Simulation summary

Crystal, Space group, System, Method, Directionally averaged hole effective mass (harmonic mean) [mₑ], observed
15R-silicon carbide, "R3m, #160", "under biaxial strain of +1.5% in the (0001) plane, other dimensions fixed", DFT-PBEsol, 0.505, "unstrained SiC (alpha, wurtzite, P63mc): hole mass 1 m_e (300 K)"
LaSc3O6, P3m1, on the lattice of LaY3O6, DFT-PBE, 4.104, -